First-principles data

Calculations on SeO3 (selenium(VI) oxide) [P-421c] with r2SCAN+D3(BJ) yield a median optical transition energy of 8.164 eV.